With r²SCAN+rVV10, we obtain for cesium gold vanadium sulfide (Cs2AuVS4) (Fddd, orthorhombic) a field gradient Vzz (Au) of -13.8 ×10²¹ V/m² and a field gradient's asymmetry (Au) of 0.08.

With HSE06, we obtain for oxygen-site fluorine in copper niobium oxide (CuNb3O8) (P2_1/c, monoclinic) (site 4e at 0.15 0.07 0.45) (remark: further charges may be stable) a transition level above valence band (+1/0) of 1.29 eV and a transition level below conduction band (+1/0) of 0.48 eV.

With r2SCAN, we obtain for Ca4GeSb (C2/c, monoclinic) a field gradient Vzz (Ge) of 13.1 ×10²¹ V/m², a field gradient's asymmetry (Ge) of 0.26, a quadrupole coupling size (Ge) of 62.0 MHz, a highest NQR line (Ge) of 10.3 MHz, a field gradient Vzz (Sb) of 7.06 ×10²¹ V/m² and a field gradient's asymmetry (Sb) of 0.71.

With r²SCAN + spin-orbit coupling, we obtain for La2Co9Al (Cmmm) an orbital moments (spins along a, Al) of -0.004 μB, an orbital moments (spins along c, La) of -0.022 μB and an orbital moments (spins along c, Al) of -0.005 μB.

With r²SCAN+rVV10, we obtain for Ir-193 Moessbauer spectrometry of intermetallic Ca2CoIr (R3m, rhombohedral) a field gradient's asymmetry (Ir) of 0.00.

With r²SCAN + spin-orbit coupling, we obtain for scandium chromium aluminum carbide (Sc2CrAlC) (P4/mmm, tetragonal) an orbital moments (spins along c, Cr) of -0.017 μB and an orbital moments (spins along a, Cr) of -0.015 μB.

With r²SCAN+rVV10, we obtain for intermetallic BaAl (R-3m, rhombohedral) a states at Fermi level of 0.42 per eV per atom and an unenhanced Sommerfeld coefficient of 2.00 mJ/(mol K²).

With r²SCAN + spin-orbit coupling, we obtain for lanthanum cobalt nitride (La2CoN2) (I4/mmm, tetragonal) a magnetic anisotropy constant of -0.58 MJ/m³ and a magnetic anisotropy energy of -0.31 meV per magnetic atom.

Calculations on holes in indium sulfide (InS) (P-6m2, hexagonal) with r²SCAN + spin-orbit coupling yield a Seebeck coefficient at 600 K (doping 1e+21 per cm³) of 49 μV/K.

With r2SCAN, we obtain for intermetallic NbPdAuZn (P4mm, tetragonal) a field gradient Vzz (Au) of -1.34 ×10²¹ V/m², a field gradient's asymmetry (Au) of 0.00, a quadrupole coupling size (Au) of 17.8 MHz and a highest NQR line (Au) of 8.89 MHz.

Calculations on hafnium-site silicon in monoclinic HfO2 (P2_1/c, monoclinic) (in the growth that favours it most) with r²SCAN with HSE06 band edges (remark: further charges may be stable) yield a formation energy with Fermi level at valence band top (charge +4) of -0.02 eV, a formation energy with Fermi level at valence band top (charge +3) of 0.46 eV, a formation energy with Fermi level at valence band top (charge +2) of 0.91 eV, a formation energy with Fermi level at valence band top (charge +1) of 1.84 eV, a formation energy with Fermi level at valence band top (charge 0) of 2.82 eV and a formation energy with Fermi level at valence band top (charge -1) of 7.35 eV.

Calculations on V vacancy in Ba3V2O8 (R-3m) (in the growth that favours it most) with r²SCAN with HSE06 band edges yield a formation energy with Fermi level at valence band top (charge +1) of 1.00 eV.

Calculations on intermetallic MoCo2Zn (P4/mmm, tetragonal) with r2SCAN (remark: With all its spins parallel, the crystal lies 55 meV per spin above this order in r2SCAN, which is far less than in the model. So its spins don't follow the model, and none of these values can be relied on) yield a Neel temperature of 585 K, a mean field temperature of 805 K, a Curie Weiss temperature of -638 K, a magnon bandwidth of 313 meV and a fastest magnon speed of 81 km/s.

With r2SCAN, we obtain for Na2SrP4O12 (P4/nbm, tetragonal) (at 300 K) a four phonon percent of heat carrying phonons scattering of 26.

With r2SCAN, we obtain for enargite-type Cu3PSe4 a hole polaron mass of 0.45 m_e.

Calculations on Ir-193 Moessbauer spectrometry of strontium manganese iridium silicide (SrMnIrSi2) (I-4m2, tetragonal) with r2SCAN yield a quadrupole splitting (Ir) of 0.25 mm/s, a field gradient Vzz (Ir) of 1.61 ×10²¹ V/m² and a field gradient's asymmetry (Ir) of 0.00.

With r2SCAN, we obtain for intermetallic Mg4Pd5Au4 (I4/m, tetragonal) a quadrupole coupling size (Au) of 132 MHz and a highest NQR line (Au) of 70.1 MHz.

Calculations on intermetallic Mn2Ir (Pnma, orthorhombic) with r2SCAN yield an energy above hull of 58 meV/atom.

Calculations on zinc-site iron in orthorhombic BaZn2As2 (site 4c at 0.1 0.25 0.05) with HSE06 yield a transition level above valence band (0/-1) of 0.69 eV and a transition level below conduction band (0/-1) of 0.09 eV.

Calculations on Sr2Si(100) (Pnma) on a ZnSiO3(100) (C2/c) substrate with r²SCAN+rVV10 yield an interface dipole of -0.81 eV.

With r2SCAN, we obtain for amorphous Fe79B12Si9 (remark: a learned potential made the glass) a Young's modulus of 139.065 GPa.

Calculations on Se(i) migration in 3R-MoSe2 (path: the easiest) with HSE06 on a learned potential's paths yield a migration barrier of 0.30 eV.

Calculations on strontium gold nitride (Sr4Au2N) (I4/mmm, tetragonal) with r2SCAN yield a field gradient Vzz (Au) of 8.73 ×10²¹ V/m², a field gradient's asymmetry (Au) of 0.00, a quadrupole coupling size (Au) of 116 MHz and a highest NQR line (Au) of 57.8 MHz.

Calculations on Sr2EuSbBr3 (P4/mmm, tetragonal) with r²SCAN + spin-orbit coupling yield a magnetic anisotropy constant of -0.41 MJ/m³ and a magnetic anisotropy energy of -0.66 meV per magnetic atom.